DFT-PBEsol predicts that Hf4CoP (space group P4/mcc) has a volume per atom of 17.4 Å³ per atom.
rVV10 gives a vanadium atom occupying a hafnium lattice site (site 4 of 4) in Hf2S3Se (space group P3m1) (1 in every 12 substituted) a net μ_spin per cell of 1.064 μ_B and a largest local magnetic moment (spin contribution) of 1.262 μ_B.
HSE06+D3 predicts that Ca2In2S5 (space group P-3m1) has an a-axis length of 4.015 Å, a length of lattice vector c of 16.26 Å, a density of 3.438 g/cm3, an average nearest-neighbour interatomic distance of 2.544 Å and an average spacing between adjacent layers of 16.26 Å.
DFT-HSE06 predicts that the (110) Nb2Sn3 surface (space group Cmce) (11.2 Å slab) (remark: doubtful: it includes the strain energy of another functional's geometry) has a surface energy γ of 1.08 J m-2.
DFT-PBEsol predicts that FeCo3Ni2 (space group P3m1) (remark: without LO-TO splitting) has a maximum zone-center phonon frequency (no LO-TO splitting) of 306 cm^-1.
DFT-PBEsol predicts that Sn5Ge4Si (space group Cm) has a near-Fermi-level density of states (DOS, window half-width ≈ 0.4 eV) of 0.097 states/eV per atom.
DFT-HSE06 predicts that a titanium atom occupying a platinum lattice site (Ti_Pt) in cubic Pt3Al (Ti doping level: 16.7%) has a near-Fermi-level density of states (DOS, window half-width ≈ 0.4 eV) of 0.462 states/eV per atom.
DFT-HSE06 predicts that substitutional rhodium (Rh_Ti) in alpha-Ti (space group P63/mmc) (1 in every 36 substituted) has a near-Fermi-level density of states (DOS, window half-width ≈ 0.4 eV) of 0.733 states/eV per atom.
DFT-PBEsol predicts that AlInBi4Se8 (space group P2/m) has a near-Fermi-level density of states (DOS, window half-width ≈ 0.4 eV) of 0.402 states/eV per atom.
DFT-PBEsol gives Ca2Pd6Sb3 (space group P-62m) a c33 of 147.5 GPa, a c44 of 30.42 GPa, a polycrystalline Poisson's ratio ν (Hill average) of 0.383, a longitudinal sound velocity vl (polycrystalline) of 3.876 km/s, a vt (polycrystal) of 1.690 km/s and a θD^el of 208.3 K.
MACE-MPA-0 (machine-learned potential) predicts that Zn6SSe2Te3 (space group P3m1) has a c44 of 18.48 GPa and a polycrystalline Poisson's ratio ν (Hill average) of 0.306.
DFT-r2SCAN predicts that a nickel atom occupying a cobalt lattice site (Ni_Co) in Mo3Co (space group Pm-3n) (1 in every 8 substituted) has a near-Fermi-level density of states (DOS, window half-width ≈ 0.4 eV) of 0.886 states/eV per atom, a spin polarisation near the Fermi level of -18.22 %, a net μ_spin per cell of 14.7 μ_B and a largest local magnetic moment (spin contribution) of 1.605 μ_B.
HSE06+D3 predicts that a 2D sheet of Lu2CCl2 (space group R-3m) (2 monolayers) has an E_vac − E_CBM of 4.45 eV.
DFT-PBEsol predicts that the (001) surface of CaAlF6 (space group Fm-3m) (4.0 Å film) has a surface energy γ of 0.36 J m-2.
rMS-RPBEl predicts that the (110) surface of Hf2NbCN2 (space group I4mm) (11.2 Å film) has a vacuum work function of 2.51 eV.
DFT-PBEsol gives Na4CuAgCl6 (space group Cmmm) an average bond length from Cu to its 6 closest atoms of 2.630 Å.